Relaxed structures from a DFT study of interstitial O at the B core of the 90° Shockley partial in BAs (F-43m)

They can include metastable forms and reference structures, such as a clean host or a free molecule. Learned potentials proposed many of the starting structures, and made any amorphous part.

The defect in the dipole's cell (As288B288O), relaxed in r2SCAN:
577
Lattice="16.5858 -16.6472 0.0114 18.557 16.6472 -0.0169 0 0 13.5337" pbc="T T T"
As 17.312 -14.202 0.023
B 19.224 -13.491 0.024
As 13.282 -11.439 0.016
As 19.145 -11.421 0.016
B 15.234 -10.736 0.017
B 21.063 -10.7 0.014
As 9.281 -8.671 0.015
As 15.203 -8.654 0.013
As 21.038 -8.649 0.011
B 17.161 -7.965 0.013
As 17.183 -5.89 0.013
As 22.988 -5.923 0.004
B 24.933 -5.266 0.021
B 7.255 -5.164 0.006
B 13.271 -5.176 0.012
B 19.147 -5.203 0.01
As 24.964 -3.214 0.03
As 13.36 -3.091 0.017
As 19.232 -3.13 0.011
B 21.203 -2.451 0.002
B 3.2 -2.427 0.02
B 15.373 -2.415 0.015
As 15.605 -0.341 0.034
B 0.949 0.356 0.037
B 6.756 0.403 0.03
B 17.582 0.352 0.011
As 17.805 2.425 0.013
As 29.99 2.378 0.015
As 12.076 2.557 0.035
B 25.823 3.018 0.035
B 19.791 3.12 0.008
B 31.93 3.13 0.009
B 14.013 3.177 0.016
As 25.848 5.138 0.015
As 14.082 5.228 0.013
As 19.893 5.195 0.008
B 16.025 5.903 0.008
B 21.875 5.878 0.009
B 27.838 5.852 0.003
As 10.252 7.972 -0.004
As 16.053 7.963 0.007
As 21.905 7.965 0.005
B 12.191 8.634 0.016
B 17.992 8.66 0.003
B 23.874 8.659 0.009
As 12.18 10.672 0.032
As 17.971 10.73 0
As 23.856 10.756 0
B 14.1 11.372 -0.004
B 19.907 11.432 -0.001
As 19.826 13.508 -0.002
B 15.932 14.179 -0.008
B 26.903 -2.586 0.108
As 2.938 -0.338 0.071
B 11.618 0.576 0.316
As 27.207 -0.591 0.408
B 9.964 0.562 1.049
As 29.479 -0.557 1.543
As 9.332 2.539 1.545
As 10.313 -3.012 1.602
B 7.364 5.964 1.647
As 14.397 -14.212 1.71
B 16.323 -13.498 1.712
As 16.231 -11.426 1.707
As 22.04 -11.4 1.691
B 12.253 -10.779 1.706
B 18.168 -10.729 1.706
As 12.236 -8.669 1.7
As 18.136 -8.659 1.703
As 23.932 -8.654 1.681
B 8.29 -7.957 1.708
B 14.212 -7.968 1.707
B 20.079 -7.962 1.702
B 25.875 -8.009 1.698
As 25.873 -5.981 1.707
As 14.234 -5.875 1.709
As 20.098 -5.899 1.701
As 8.29 -5.832 1.695
B 16.218 -5.194 1.707
B 22.048 -5.224 1.698
B 10.285 -5.126 1.655
As 22.117 -3.156 1.698
As 4.238 -3.097 1.712
As 16.307 -3.115 1.712
B 29.695 -2.583 1.695
B 24.067 -2.495 1.715
B 6.198 -2.358 1.721
B 12.398 -2.354 1.687
B 18.296 -2.427 1.703
As 18.5 -0.353 1.695
As 24.242 -0.41 1.683
B 20.498 0.342 1.67
B 33.211 0.348 1.685
B 14.713 0.366 1.73
As 14.911 2.441 1.709
As 20.752 2.412 1.692
As 3.636 2.458 1.7
B 28.866 2.986 1.702
B 16.872 3.127 1.705
B 22.785 3.078 1.693
B 5.519 3.191 1.681
B 11.184 3.306 1.695
As 28.825 5.125 1.694
As 16.969 5.198 1.7
As 22.861 5.17 1.696
As 11.207 5.308 1.699
B 24.86 5.838 1.716
B 13.145 5.934 1.702
B 18.93 5.893 1.698
As 13.159 7.969 1.707
As 18.965 7.969 1.696
As 24.877 7.96 1.701
B 15.089 8.655 1.699
B 20.923 8.665 1.695
As 15.069 10.709 1.697
As 20.906 10.749 1.692
B 16.988 11.418 1.692
B 22.86 11.462 1.692
As 16.91 13.485 1.685
B 18.818 14.201 1.688
As 18.591 16.291 1.698
B 27.802 -5.324 1.755
As 27.796 -3.297 1.798
As 6.035 -0.257 1.838
As 12.746 -0.283 1.778
B 3.953 0.38 1.753
As 26.738 2.315 1.775
B 26.195 0.283 1.938
As 9.867 -0.237 3.063
B 9.413 -2.297 3.3
As 32.256 -0.385 3.338
B 23.312 0.305 3.345
B 30.219 0.31 3.314
B 8.352 3.276 3.262
As 8.331 5.296 3.32
As 17.324 -14.201 3.399
B 19.236 -13.489 3.4
As 13.276 -11.447 3.395
As 19.148 -11.424 3.395
B 15.231 -10.741 3.395
B 21.07 -10.722 3.389
As 9.279 -8.677 3.398
As 15.202 -8.66 3.395
As 21.038 -8.666 3.389
B 11.251 -7.951 3.388
B 17.161 -7.968 3.393
B 22.97 -7.987 3.38
As 17.185 -5.894 3.394
As 22.974 -5.948 3.389
As 11.26 -5.833 3.373
B 24.915 -5.322 3.393
B 13.257 -5.159 3.4
B 19.147 -5.203 3.391
B 7.308 -5.103 3.395
As 24.929 -3.303 3.398
As 30.633 -3.212 3.407
As 13.319 -3.064 3.411
As 19.232 -3.132 3.39
As 7.295 -2.965 3.388
B 3.189 -2.429 3.394
B 15.352 -2.407 3.406
B 21.195 -2.448 3.387
As 21.364 -0.372 3.371
As 2.962 -0.336 3.402
As 15.572 -0.334 3.442
B 0.98 0.359 3.383
B 17.582 0.353 3.41
As 17.808 2.426 3.395
As 23.719 2.365 3.414
As 29.957 2.386 3.375
As 12.034 2.48 3.382
As 6.47 2.557 3.392
B 13.984 3.142 3.397
B 19.799 3.117 3.387
B 31.915 3.12 3.375
As 25.843 5.131 3.433
As 14.067 5.207 3.393
As 19.898 5.196 3.387
B 27.837 5.843 3.395
B 16.015 5.89 3.391
B 21.881 5.881 3.387
B 10.251 5.966 3.382
As 10.251 7.989 3.391
As 16.047 7.954 3.389
As 21.914 7.974 3.384
B 12.193 8.634 3.403
B 17.988 8.655 3.387
B 23.889 8.678 3.388
As 12.186 10.666 3.422
As 17.968 10.726 3.383
As 23.884 10.791 3.381
B 14.097 11.381 3.396
B 19.903 11.429 3.381
As 19.82 13.504 3.376
B 15.927 14.18 3.374
B 26.825 -2.597 3.506
B 11.812 0.394 3.46
B 25.814 3.01 3.476
B 6.93 0.563 3.684
As 26.515 -0.594 3.809
B 8.572 0.553 4.427
As 24.23 -0.567 4.93
As 9.189 2.516 4.942
B 33.197 0.346 5.036
B 7.371 5.946 5.038
As 18.597 16.291 5.042
As 14.381 -14.216 5.083
B 16.313 -13.503 5.086
As 16.225 -11.43 5.087
As 22.034 -11.389 5.089
B 12.278 -10.748 5.087
B 18.162 -10.733 5.085
As 12.252 -8.653 5.079
As 18.131 -8.663 5.085
As 23.936 -8.66 5.07
B 8.288 -7.961 5.09
B 14.222 -7.96 5.084
B 20.072 -7.97 5.079
B 25.873 -7.993 5.092
As 25.872 -5.963 5.099
As 14.243 -5.874 5.083
As 20.088 -5.912 5.082
As 8.288 -5.838 5.085
B 27.806 -5.31 5.125
B 16.225 -5.195 5.084
B 22.033 -5.247 5.079
B 10.277 -5.122 5.071
As 22.086 -3.197 5.079
As 4.215 -3.117 5.079
As 16.319 -3.119 5.085
As 10.294 -3.003 5.052
B 24.025 -2.581 5.075
B 29.655 -2.508 5.087
B 6.152 -2.364 5.075
B 18.306 -2.426 5.082
B 12.35 -2.347 5.126
As 18.517 -0.352 5.087
As 29.47 -0.413 5.055
B 20.49 0.347 5.069
B 3.83 0.375 5.108
B 14.604 0.371 5.148
As 14.896 2.44 5.095
As 20.741 2.419 5.083
As 3.628 2.464 5.082
B 16.869 3.123 5.084
B 22.755 3.1 5.083
B 28.948 3.089 5.095
B 5.516 3.215 5.087
B 11.131 3.173 5.068
As 11.177 5.231 5.069
As 16.967 5.197 5.083
As 22.851 5.184 5.083
As 28.875 5.178 5.082
B 13.122 5.897 5.085
B 18.93 5.888 5.079
B 24.846 5.861 5.1
As 13.146 7.946 5.09
As 18.964 7.964 5.078
As 24.871 7.97 5.085
B 15.083 8.635 5.08
B 20.921 8.658 5.077
As 15.069 10.69 5.078
As 20.901 10.74 5.072
B 16.985 11.414 5.073
B 22.851 11.447 5.072
As 16.912 13.487 5.067
B 18.822 14.2 5.065
As 27.794 -3.278 5.16
As 5.792 -0.281 5.151
As 26.984 2.349 5.164
As 12.527 -0.26 5.251
B 27.524 0.306 5.327
As 8.672 -0.27 6.458
B 9.131 -2.331 6.679
As 21.44 -0.38 6.729
As 32.343 -0.376 6.744
B 23.489 0.305 6.701
B 30.403 0.306 6.715
As 23.757 2.374 6.745
B 8.349 3.238 6.682
As 8.323 5.268 6.726
As 17.309 -14.202 6.778
B 19.219 -13.488 6.776
As 13.282 -11.44 6.781
As 19.142 -11.419 6.776
B 15.234 -10.736 6.782
B 21.059 -10.694 6.768
As 9.281 -8.672 6.783
As 15.203 -8.655 6.779
As 21.036 -8.646 6.771
B 11.257 -7.962 6.767
B 17.162 -7.965 6.778
B 22.978 -7.973 6.764
As 11.277 -5.856 6.75
As 17.183 -5.89 6.779
As 22.989 -5.924 6.773
B 24.933 -5.265 6.789
B 7.251 -5.165 6.775
B 13.272 -5.177 6.774
B 19.147 -5.203 6.776
As 24.964 -3.214 6.798
As 30.636 -3.228 6.761
As 7.178 -3.074 6.767
As 13.363 -3.092 6.773
As 19.232 -3.129 6.776
B 21.203 -2.451 6.768
B 3.191 -2.429 6.78
B 15.378 -2.415 6.773
As 2.913 -0.341 6.787
As 15.621 -0.341 6.777
B 0.937 0.354 6.772
B 6.71 0.402 6.832
B 17.592 0.353 6.764
As 17.808 2.426 6.775
As 29.991 2.378 6.781
As 6.48 2.494 6.774
As 12.075 2.553 6.797
B 25.823 3.018 6.802
B 19.793 3.12 6.772
B 31.93 3.13 6.774
B 14.011 3.179 6.779
As 25.848 5.138 6.782
As 14.081 5.227 6.779
As 19.894 5.195 6.773
B 10.25 5.937 6.76
B 16.023 5.903 6.774
B 21.875 5.878 6.775
B 27.838 5.851 6.771
As 10.25 7.968 6.765
As 16.051 7.962 6.774
As 21.905 7.964 6.772
B 12.188 8.632 6.784
B 17.991 8.659 6.769
B 23.873 8.658 6.776
As 12.179 10.671 6.8
As 17.969 10.728 6.766
As 23.853 10.754 6.768
B 14.099 11.37 6.763
B 19.904 11.43 6.765
As 19.82 13.504 6.761
B 15.932 14.178 6.757
B 26.904 -2.586 6.876
B 11.642 0.568 7.067
As 27.208 -0.591 7.177
B 10.001 0.546 7.795
As 29.482 -0.558 8.31
As 9.335 2.504 8.316
As 22.021 -11.383 8.448
B 10.288 -5.127 8.414
As 10.326 -3.014 8.354
B 12.422 -2.352 8.443
B 20.497 0.342 8.435
B 33.213 0.347 8.447
B 5.479 3.223 8.434
B 7.359 5.948 8.417
As 14.397 -14.213 8.474
B 16.322 -13.499 8.475
As 16.23 -11.427 8.472
B 12.254 -10.78 8.473
B 18.166 -10.729 8.47
As 12.237 -8.668 8.466
As 18.135 -8.659 8.469
As 23.932 -8.664 8.451
B 8.29 -7.954 8.476
B 14.213 -7.968 8.473
B 20.077 -7.962 8.467
B 25.873 -8.012 8.466
As 25.872 -5.983 8.474
As 14.235 -5.874 8.474
As 20.097 -5.899 8.468
As 8.29 -5.826 8.462
B 27.801 -5.326 8.522
B 16.219 -5.194 8.472
B 22.047 -5.223 8.465
As 22.116 -3.155 8.466
As 4.217 -3.114 8.479
As 16.307 -3.114 8.475
B 29.696 -2.584 8.462
B 24.066 -2.494 8.482
B 6.16 -2.361 8.479
B 18.296 -2.426 8.468
As 18.5 -0.353 8.458
As 24.24 -0.409 8.45
As 5.811 -0.285 8.513
As 12.827 -0.282 8.504
B 3.834 0.373 8.472
B 14.766 0.37 8.473
As 26.738 2.315 8.542
As 14.924 2.446 8.468
As 20.752 2.413 8.458
As 3.605 2.463 8.455
B 28.867 2.986 8.47
B 16.88 3.13 8.468
B 22.785 3.078 8.459
B 11.185 3.291 8.465
As 28.826 5.125 8.461
As 16.973 5.2 8.465
As 22.861 5.17 8.463
As 11.206 5.296 8.467
B 24.86 5.839 8.483
B 13.144 5.93 8.47
B 18.932 5.893 8.464
As 13.157 7.966 8.474
As 18.964 7.967 8.462
As 24.878 7.961 8.468
B 15.087 8.653 8.466
B 20.92 8.662 8.461
As 15.068 10.708 8.464
As 20.9 10.743 8.459
B 16.987 11.417 8.458
B 22.85 11.452 8.459
As 16.909 13.484 8.451
B 18.816 14.199 8.453
As 18.594 16.291 8.455
As 27.796 -3.298 8.565
B 26.194 0.283 8.706
As 10.112 -0.278 9.822
B 8.331 3.206 10.035
B 22.969 -7.989 10.146
As 11.262 -5.832 10.137
As 7.307 -2.924 10.149
B 9.476 -2.3 10.067
As 21.359 -0.371 10.14
As 32.264 -0.385 10.107
B 23.309 0.305 10.113
B 30.225 0.31 10.082
As 29.959 2.386 10.142
As 12.068 2.48 10.146
As 6.387 2.588 10.142
B 31.918 3.119 10.142
As 8.321 5.254 10.087
B 10.243 5.948 10.148
As 23.885 10.796 10.147
B 19.9 11.426 10.149
As 19.813 13.501 10.144
B 15.929 14.179 10.142
As 17.314 -14.203 10.168
B 19.222 -13.489 10.168
As 13.277 -11.447 10.162
As 19.142 -11.424 10.163
B 15.232 -10.742 10.163
B 21.062 -10.718 10.157
As 9.279 -8.675 10.164
As 15.203 -8.66 10.162
As 21.034 -8.664 10.157
B 17.161 -7.969 10.161
B 11.252 -7.95 10.154
As 17.184 -5.893 10.161
As 22.973 -5.949 10.155
B 24.914 -5.322 10.159
B 13.26 -5.158 10.166
B 19.146 -5.203 10.159
B 7.309 -5.08 10.158
As 24.929 -3.303 10.165
As 30.633 -3.213 10.174
As 13.327 -3.062 10.176
As 19.23 -3.132 10.158
B 3.178 -2.433 10.163
B 15.358 -2.405 10.172
B 21.193 -2.447 10.154
As 2.925 -0.34 10.173
As 15.585 -0.332 10.208
B 0.961 0.356 10.155
B 11.98 0.389 10.2
B 17.588 0.354 10.178
As 17.811 2.427 10.161
As 23.718 2.365 10.181
B 25.814 3.011 10.243
B 14.004 3.149 10.161
B 19.8 3.118 10.154
As 25.843 5.132 10.2
As 14.077 5.211 10.159
As 19.899 5.197 10.154
B 27.838 5.844 10.161
B 16.021 5.893 10.157
B 21.882 5.882 10.154
As 10.245 7.977 10.157
As 16.049 7.955 10.155
As 21.915 7.976 10.151
B 12.19 8.628 10.17
B 17.988 8.655 10.154
B 23.891 8.682 10.155
As 12.184 10.662 10.189
As 17.966 10.725 10.15
B 14.096 11.378 10.163
B 26.825 -2.598 10.273
B 6.516 0.535 10.283
O 7.848 0.237 10.415
As 26.515 -0.594 10.576
B 8.928 0.498 11.271
As 24.229 -0.567 11.697
As 9.239 2.532 11.727
As 12.252 -8.652 11.846
As 23.936 -8.664 11.833
As 8.29 -5.83 11.847
B 22.032 -5.246 11.845
B 10.283 -5.127 11.839
As 22.085 -3.196 11.846
As 4.211 -3.123 11.845
As 10.317 -3.013 11.825
B 24.024 -2.581 11.841
B 6.144 -2.361 11.844
As 29.472 -0.413 11.822
B 20.486 0.348 11.841
B 33.202 0.346 11.812
B 11.162 3.191 11.83
As 11.192 5.24 11.833
As 28.876 5.178 11.849
B 7.367 5.94 11.801
B 18.932 5.889 11.847
As 18.964 7.964 11.845
B 15.086 8.639 11.847
B 20.921 8.657 11.844
As 15.07 10.692 11.845
As 20.9 10.739 11.839
B 16.987 11.416 11.841
B 22.849 11.445 11.838
As 16.913 13.488 11.836
B 18.823 14.2 11.837
As 18.605 16.292 11.826
As 14.382 -14.216 11.855
B 16.314 -13.505 11.86
As 16.225 -11.431 11.857
As 22.025 -11.382 11.863
B 12.278 -10.747 11.855
B 18.163 -10.734 11.856
As 18.131 -8.664 11.854
B 8.288 -7.956 11.854
B 14.222 -7.959 11.852
B 20.072 -7.972 11.85
B 25.871 -7.995 11.856
As 25.872 -5.964 11.864
As 14.242 -5.872 11.852
As 20.087 -5.913 11.851
B 27.806 -5.311 11.891
B 16.224 -5.193 11.853
As 27.794 -3.279 11.926
As 16.316 -3.116 11.856
B 29.655 -2.508 11.854
B 18.303 -2.425 11.852
B 12.367 -2.35 11.897
As 18.51 -0.351 11.862
B 3.77 0.373 11.903
B 14.625 0.372 11.927
As 26.984 2.349 11.931
As 14.904 2.442 11.865
As 20.739 2.419 11.851
As 3.61 2.465 11.858
B 16.873 3.124 11.854
B 22.754 3.1 11.851
B 28.949 3.089 11.861
B 5.493 3.226 11.861
As 16.97 5.198 11.85
As 22.851 5.184 11.851
B 13.132 5.905 11.85
B 24.847 5.863 11.866
As 13.15 7.95 11.857
As 24.872 7.972 11.851
As 5.697 -0.298 11.957
As 12.566 -0.263 12.028
B 27.525 0.306 12.092
As 8.725 -0.285 13.237
B 8.357 3.255 13.441
B 11.257 -7.961 13.537
B 22.978 -7.972 13.528
As 11.276 -5.856 13.522
As 30.636 -3.227 13.529
As 7.188 -3.073 13.531
B 9.148 -2.342 13.451
As 21.439 -0.38 13.497
As 32.342 -0.376 13.515
B 23.489 0.305 13.468
B 30.403 0.306 13.483
As 23.757 2.374 13.512
As 6.496 2.492 13.524
As 8.325 5.28 13.49
B 10.255 5.942 13.522
